{"formula": "Si(111) (top Si atoms each bonded to one OH) after replacing 0.9 OH/nm² with F", "case": "removal of one surface atom as SiF(g), surface area of 1.15 nm² per cell", "xc": "RPBE//r2SCAN+rVV10", "remark": "not checked against measurements; an upper bound", "lowest removal energy found among the sites, with any ligands supplied by the surface [eV]": 5.09}